DFT (r2SCAN) gives delafossite TaCuN2 (R-3m) a shear modulus G of 67 GPa and a Young modulus of 183 GPa. r2SCAN+rVV10 gives NbOI2 (C2) a total magnetic moment per atom of 0.00 μ_B/atom. r2SCAN+rVV10 predicts that the (112) surface of RuThSi3 (I4mm) has an E_surf of 1.77 J/m2. Our DFT code (PBEsol) gives Si: silicon with 2 Pd and 1 H added, in charge state −1, structure b64bd4 an energy referenced to the starting point of 0.68 eV. effective-mass theory with HSE06 parameters and dopant level gives GaP doped with magnesium to 5×10¹⁶ cm⁻³ and strained by +0.28% (remark: the next with an even envelope) an energy gap to the next level of 15.8 meV. DFT (r2SCAN) predicts that W6Mo2ReGa (P4/nmm) has a computed VBM–CBM gap of 0.00 eV. r2SCAN+rVV10 gives TiLiNaF6 (P312) a density of 2.97 g/cc, a decomposition energy (negative if stable) of 5 meV per atom and a cohesion energy of 4.95 eV atom⁻¹. DFT (r2SCAN) predicts that TcO2 (P42/mnm) has a shear modulus G of 69 GPa and a Young modulus of 190 GPa. rev-vdW-DF2 gives Zr2CBr2 (P-3m1) a total magnetic moment per atom of 0.00 μ_B/atom. VASP (HSE06 single points, Freysoldt) gives a fourfold-coordinated vacancy adjacent to one La dopant in polar HfO2 at Δμ(O) = −2 eV a thermal trap depth of the first electron of 2.11 eV, an optical trap energy of the first electron of 3.41 eV and a U_eff of 0.379 eV. DFT-PBEsol gives an isolated Sb atom in bulk Cu subjected to −0.5 GPa at 250 °C (remark: positive pressure is hydrostatic tension) a solute–vacancy pair binding energy (E_bind) of 0.475 eV and a solute relaxation volume (ΔV_rel) of 10.9 Å³. r2SCAN+rVV10 predicts that HfTlSe2 (P3m1) has a volume of 27.0 Å³ per atom. DFT (r2SCAN) gives Ga5ZnLa3Sr (Amm2) an E_form of -0.64 eV atom⁻¹. r2SCAN+rVV10 gives BiPtSb (Pca21) a total magnetic moment per atom of 0.00 μ_B/atom. evGW0 from PBE predicts that HfNI (Pmmn) has an evGW0 direct band gap of 3.31 eV. r2SCAN+D4 predicts that 1T-TiTe2 has an exfoliation energy (E_exf) of 17.7 meV/Å².